{"compound": "an adlayer of CH3C on Rh(100)", "system": "1.16 nm² cell", "method": "r2SCAN+rVV10//rev-vdW-DF2", "remark": "the surface itself rearranges; a forced packing, past saturation", "average formation energy per adsorbate at a coverage of 13.8 nm⁻², relative to gas-phase CH4 and H2 [eV]": 2.99}
{"compound": "an adlayer of acac on Al-terminated Ni2Al3(10-11)", "system": "1.93 nm² cell, acac: acetylacetonate", "method": "optB88-vdW//rev-vdW-DF2", "remark": "not checked against measurements", "average formation energy per adsorbate at a coverage of 3.6 nm⁻², relative to gas-phase CH4, H2O and H2 [eV]": 2.35}
{"compound": "an adlayer of atomic Ni on Al-terminated NiAl(100)", "system": "1.0 nm² cell", "method": "RPBE//rev-vdW-DF2", "remark": "not checked against measurements; lies above a mixture of thinner and denser layers in rev-vdW-DF2", "ΔE_f per adsorbate at 14.1 nm^-2 vs. Ni(s), mean [eV]": -0.28, "ΔE_f per adsorbate at 16.1 nm^-2 vs. Ni(s), mean [eV]": -0.21}
{"compound": "adlayer of atomic Al on Al/Cu-terminated η2-CuAl(001) (axes b < c < a)", "system": "simulation cell of 1.23 nm² in the surface plane", "method": "rev-vdW-DF2", "remark": "not checked against measurements; the surface itself rearranges", "ΔE_f per adsorbate at 16.2 nm^-2 vs. Al(s), mean [eV]": 0.03}
{"compound": "adlayer of Me-amd on Al/Cu-terminated θ-CuAl2(101)", "system": "1.41 nm² cell, Me-amd: N,N'-dimethylacetamidinate", "method": "r2SCAN+rVV10//rev-vdW-DF2", "remark": "not checked against measurements; the surface itself rearranges; at best metastable in rev-vdW-DF2", "average formation energy per adsorbate at a coverage of 3.6 nm⁻², relative to gas-phase CH4, NH3 and H2 [eV]": 3.71}
{"compound": "layer of adsorbed CHC on Al-terminated D0₂₃-ZrAl3(110)", "system": "simulation cell of 1.47 nm² in the surface plane", "method": "optB88-vdW//rev-vdW-DF2", "remark": "not checked against measurements; the surface itself rearranges; lies above a mixture of thinner and denser layers in rev-vdW-DF2", "average formation energy per adsorbate at a coverage of 10.9 nm⁻², relative to gas-phase CH4 and H2 [eV]": 3.29}
{"compound": "CH3O adlayer on the Al/Ru-terminated RuAl(110) surface", "system": "simulation cell of 1.01 nm² in the surface plane", "method": "r2SCAN+rVV10//rev-vdW-DF2", "remark": "not checked against measurements; the surface itself rearranges; at best metastable in rev-vdW-DF2; may be far too high, as forms that rebuild the surface were set aside; the slab's lower magnetic state isn't used", "average formation energy per adsorbate at a coverage of 12.8 nm⁻², relative to gas-phase CH4, H2O and H2 [eV]": 1.38}